Relaxed structures from a DFT study of H2 adsorbed on Ru(10-15) precovered with 2.4 acac per nm²

They can include metastable forms and reference structures, such as a clean host or a free molecule. Learned potentials proposed many of the starting structures, and made any amorphous part.

A slab (C20H30O8Ru100), relaxed in rev-vdW-DF2 with the first 50 atoms held:
158
Lattice="14.2115 0 0 -6.4626 11.9131 0 0 0 27.5" pbc="T T F"
Ru 7.378 0.919 6
Ru 6.086 3.301 6
Ru 4.793 5.684 6
Ru 3.501 8.067 6
Ru 2.208 10.449 6
Ru 0.273 0.148 6.134
Ru -1.02 2.53 6.134
Ru -2.312 4.913 6.134
Ru -3.605 7.296 6.134
Ru -4.897 9.678 6.134
Ru 4.793 1.058 6.803
Ru 3.501 3.441 6.803
Ru 2.208 5.824 6.803
Ru 0.916 8.206 6.803
Ru -0.377 10.589 6.803
Ru 11.899 0.287 6.937
Ru 10.607 2.67 6.937
Ru 9.314 5.053 6.937
Ru 8.022 7.435 6.937
Ru 6.729 9.818 6.937
Ru 2.208 1.198 7.607
Ru 0.916 3.581 7.607
Ru -0.377 5.963 7.607
Ru -1.669 8.346 7.607
Ru -2.962 10.729 7.607
Ru 9.314 0.427 7.741
Ru 8.022 2.81 7.741
Ru 6.729 5.192 7.741
Ru 5.437 7.575 7.741
Ru 4.144 9.957 7.741
Ru -0.377 1.338 8.41
Ru -1.669 3.72 8.41
Ru -2.962 6.103 8.41
Ru -4.254 8.485 8.41
Ru -5.547 10.868 8.41
Ru 6.729 0.567 8.544
Ru 5.437 2.949 8.544
Ru 4.144 5.332 8.544
Ru 2.852 7.714 8.544
Ru 1.559 10.097 8.544
Ru 11.25 1.477 9.214
Ru 9.957 3.86 9.214
Ru 8.665 6.242 9.214
Ru 7.372 8.625 9.214
Ru 6.08 11.008 9.214
Ru 4.144 0.706 9.348
Ru 2.852 3.089 9.348
Ru 1.559 5.471 9.348
Ru 0.267 7.854 9.348
Ru -1.026 10.237 9.348
Ru 8.676 1.624 10.018
Ru 7.383 4.006 10.025
Ru 6.082 6.381 10.003
Ru 4.793 8.769 10.025
Ru 3.504 11.148 10.023
Ru 1.568 0.851 10.125
Ru 0.28 3.234 10.117
Ru -1.011 5.616 10.12
Ru -2.307 8.007 10.131
Ru -3.593 10.382 10.139
Ru 6.087 1.758 10.753
Ru 4.786 4.144 10.786
Ru 3.504 6.524 10.768
Ru 2.204 8.909 10.785
Ru 0.906 11.284 10.782
Ru 11.891 3.356 10.944
Ru 10.595 5.744 10.937
Ru 9.301 8.125 10.943
Ru 8.011 10.518 10.939
Ru 13.176 0.985 10.955
Ru 3.456 1.89 11.61
Ru 0.896 6.637 11.623
Ru 10.583 1.109 11.721
Ru 9.288 3.493 11.721
Ru 2.202 4.275 11.665
Ru 8 5.877 11.731
Ru 6.695 8.243 11.714
Ru -0.394 9.05 11.666
Ru 5.424 10.651 11.707
Ru -1.689 11.417 11.652
Ru 0.888 2.032 12.327
Ru -0.394 4.399 12.324
Ru -1.679 6.736 12.315
Ru -4.298 11.592 12.325
Ru 7.992 1.262 12.447
Ru -3.009 9.133 12.384
Ru 6.679 3.632 12.457
Ru 5.394 6.005 12.461
Ru 4.093 8.388 12.522
Ru 2.783 10.818 12.466
Ru 11.298 4.568 13.087
Ru 10.021 6.96 13.13
Ru 8.64 9.363 13.139
Ru 7.422 11.742 13.12
Ru 12.607 2.206 13.182
Ru 5.442 1.402 13.259
Ru 4.196 3.788 13.294
Ru 2.834 6.161 13.26
Ru 1.518 8.585 13.287
Ru 0.269 10.994 13.296
O -3.311 8.401 14.461
O 4.42 8.788 14.583
O 13.084 0.892 14.845
O 11.659 3.338 14.766
O 8.891 6.382 14.782
H 6.188 6.646 14.903
C -4.328 9.225 14.902
H -3.052 10.928 14.939
H 8.507 1.808 15.012
H 4.285 11.338 14.959
C 3.405 9.379 15.119
C 6.495 1.019 15.225
O 4.958 3.765 15.24
H 0.162 5.982 15.221
O 2.773 6.408 15.221
C 8.165 7.341 15.25
C 1.821 7.36 15.242
O 0.368 11.609 15.219
C 8.584 8.702 15.287
C 5.102 1.318 15.416
C 4.397 2.578 15.369
C 2.136 8.768 15.382
H 2.423 1.652 15.46
H 2.414 3.447 15.464
H 4.473 0.455 15.645
C 7.604 1.96 15.631
H 7.285 3.008 15.555
H -0.312 7.664 15.596
C -3.789 10.446 15.598
C 3.622 10.778 15.637
C 0.467 6.901 15.742
C 2.945 2.551 15.819
C 6.823 6.934 15.769
H -4.586 11.166 15.823
H 2.674 11.312 15.78
H 1.409 9.394 15.906
H 7.951 9.377 15.864
C 11.44 3.095 16.018
C 12.747 0.946 16.097
H 9.677 4.289 16.17
H 6.304 7.735 16.309
H 6.914 6.031 16.39
H -3.281 10.152 16.535
H 6.52 10.776 16.479
H 4.126 10.696 16.617
H 7.878 1.742 16.682
C 11.964 1.965 16.662
C 10.609 4.112 16.732
H 11.145 5.077 16.741
H 0.548 6.677 16.822
H 2.921 2.562 16.924
C 6.79 11.735 16.948
H -6.322 11.778 17.002
H 11.74 1.868 17.723
H 10.379 3.813 17.76
H 6.385 11.772 17.967
H 12.152 2.939 20.152
H 11.492 3.27 20.283
